DFT results

Formula, Symmetry, Functional, Result
EuGe2K3O7, "P63/mmc, hexagonal", DFT (r2SCAN), energy above hull (E_hull) 0.0 meV/atom; E_coh 4.68 eV/atom; mass per unit volume 3.78 g/cc
NbS2, R-3m, r²SCAN+rVV10, interband imaginary permittivity ε″ at 3 eV 2.3; interband imaginary permittivity ε″ at 5 eV 9.8
O6PaRa2Sr, "C2/m, monoclinic", DFT (r2SCAN), calculated band gap of the insulating spin channel 4.10 eV
CaCu2Zn4, "I4/mmm, tetragonal", DFT (r2SCAN), interband imaginary permittivity ε″ at 3 eV 14; interband imaginary permittivity ε″ at 5 eV 5.1